Sc₂TiNbGe₂ (space group P4̄m2, tetragonal) was studied in DFT-PBEsol, where its mean density of states in a window of roughly ±0.2 eV centred on EF equals 0.879 states/eV per atom, its polycrystalline shear modulus in the Voigt-Reuss-Hill approximation equals 46.28 GPa, its VRH Young's modulus equals 122.3 GPa, its C11 equals 140.2 GPa, its C12 equals 122.2 GPa and its C13 equals 67.75 GPa.
Within r²SCAN0, Ge_Si in langasite-type Sr₃Fe₃Si₂NbO₁₄ (1 out of 6) (remark: not the ground state) is found to have a computed largest energy gap near the Fermi level of 5.103 eV, a computed HOMO-LUMO energy gap ΔEHL of 5.103 eV, a net magnetic moment of the simulation cell (spin only) of 45 μB and a largest atomic spin magnetic moment of 4.242 μB.
NiPo (space group P63/mmc) was studied in HSE12s, where its computed band-gap energy equals 0.00 eV.
Within hybrid DFT (HSE06), P_S (site 1 of 2) in Cd₅S₃Se₂ (space group Cm, monoclinic) (1 out of 9) is found to have a computed largest energy gap near the Fermi level of 1.268 eV and a computed HOMO-LUMO energy gap ΔEHL of 0.000 eV.
Ti₃Fe₈Al (space group P3m1, trigonal) was studied in DFT (r2SCAN) (remark: doubtful), where its mean density of states in a window of roughly ±0.4 eV centred on EF equals 0.570 states/eV per atom, its spin polarisation in the vicinity of the Fermi level equals -8.59 % and its largest atomic spin magnetic moment equals 2.512 μB.
Ca₂Rh₂SiGeN₂ (space group P2₁/m, monoclinic) was studied in vdW-DF2, where its computed band-gap energy equals 0.00 eV.
Within DFT-PBEsol, Rh₄NiSi₂(0001) (space group R3̄m, rhombohedral) (slab thickness = 13.1 Å) is found to have a surface energy σ of 2.07 J m⁻².
Nb₂MoSe₄Te₂ (space group P3m1, trigonal) was studied in PBEsol+DMFT, where its max. long-lived d moment (PM state) equals 0.320 μB and its largest instantaneous d-shell moment m_inst equals 1.800 μB.
Within DFT (r2SCAN), Ga₅NP₃As(112̄0) (space group R3m, rhombohedral) (slab thickness = 7.5 Å) is found to have a computed band-gap energy of 1.48 eV.
Sr₂ZnAl₃(010) (space group Cm, monoclinic) (slab thickness = 9.4 Å) was studied in DFT (r2SCAN), where its mean distance to the closest neighbouring atom equals 2.881 Å, its distance between the top and bottom atomic planes of the slab equals 7.512 Å and its smallest interatomic separation equals 2.660 Å.
A film with its surfaces parallel to the (110) planes of Ba₂MgAu (thickness ≈ 8 Å, indices referred to the ordered cell, Cu substituted for the outermost Au) was studied in MGGAC, where its work function Φ equals 2.27 eV.
Va_Sb[0] in GaSb (space group P4₂/mnm, tetragonal) (Ga-rich case, periodic cell with 32 atoms) was studied in PET-OMAD-S (machine-learned potential), where its energy of formation equals 2.37 eV.